DFT results

Rb2Ag2TiSe4 [C222, no. 21] by PET-MAD-S 1.6 (machine-learned potential) → atomic volume 29 Å³/atom
TlInPbBr2I2 [Cm] by DFT-PBEsol → atomic volume 37 Å³/atom
Pt2Si [Fm-3m] by DFT-r2SCAN → electronic DOS in a window of about ±0.2 eV centered on the Fermi energy 0.547 states/eV per atom, Fermi-surface average of vF 5.283 10⁵ m/s
TiMg [P4/nmm, no. 129] by DFT-PBEsol → ρλ figure of merit for c-axis transport 43.65 10⁻¹⁶ Ω m²
In3Ga5Se5S3 [P3m1, no. 156] by rVV10 → atomic volume 26 Å³/atom
Y4C3 [I-43d, no. 220] by DFT-PBEsol → hole conductivity effective mass (directional harmonic mean) 0.130 m0, Voigt–Reuss–Hill shear modulus 31.39 GPa, isotropic Young's modulus in the Voigt–Reuss–Hill (VRH) scheme 84.00 GPa, second-order elastic constant C11 133.9 GPa, second-order elastic constant C12 62.69 GPa
CuF3 [C2/m], -2.4% biaxial strain in the (001) plane by HSE06+D3(BJ) → maximum local spin moment 1.286 μB, energy difference ΔE with respect to the unstrained lattice 7.477 meV/atom, mean in-plane stress σ∥ (positive = tensile) -4.178 GPa
Na2Li4PSb [Pmm2] by DFT-HSE06 → atomic volume 20 Å³/atom